Simulation summary

Compound, Space group, Method, Remark, Alloy formation enthalpy from the P2/m parent compounds NiFe and NiMn [meV atom⁻¹]
Ni6MnFe5, Cm, HSEsol, doubtful: it includes the strain energy of another functional's geometry, -25.54